Computed values

Formula, Symmetry, Case, Functional, Isotropic ¹⁷O HFCC [MHz], ¹⁷O anisotropic HFCC A_aniso (A∥ = A_iso + 2A_aniso) [MHz], ¹⁷O nuclear quadrupole coupling e²Qq/h [MHz], η, net unpaired spin inside the atomic Voronoi polyhedron [electrons], Local s-channel spin population (PAW-sphere projection) [electrons]
InGaZnO4, P2/m, "Mn on Ga's site, Ga and Zn ordered in rows, charge 0, spin 2, about Cs symmetry, nucleus: O with 1 Ga at 1.87 Å, 1 Mn at 1.97 Å and 1 Zn at 1.98 Å, 1.97 Å from the atom with the most spin, mean of 2 alike", HSE06, -7.18, -0.47, 4.22, 0.50, 0.059, 0.003